With PBEsol, we obtain for BeHg2Zn in P2_1, no. 4 a DOS near EF (about ±0.2 eV) of 0.277 states/eV per atom.
Calculations on CsPt2Se3 in R-3m, no. 166 (+1% biaxial strain in the (0001) plane, other dimensions held) with HSE06@PBE yield a computed Eg of 1.6 eV.
With GLLB-SC, we obtain for an atomically thin sheet of GeS2Se2Sn (+1.2% uniaxial strain along a shortest lattice vector) a direction-averaged hole mass mh (harmonic mean) of 0.498 mₑ.
With PBEsol, we obtain for ilmenite-type lithium metaarsenate (+1.6% biaxial strain in the (0001) plane, other dimensions held) an average distance from each atom to its closest neighbor of 1.888 Å, a d_min(As–first shell) of 1.855 Å and a largest As–ligand distance in the first coordination shell of 1.882 Å.